Computed values

## C_O + H near the interface of amorphous SiO₂ on amorphous InGaZnO₄, at a depth of 6.7 Å in amorphous InGaZnO₄ from interface 2
DFT-HSE06 results
remark: one site in one model; a metastable level; the glass itself may hold the carrier; includes a wider rearrangement of the stack; an unsure charge correction; this method missed its lab check
Fermi level above the amorphous InGaZnO₄ VBM at which charge states +4 and +3 have equal formation energy: 2.01 eV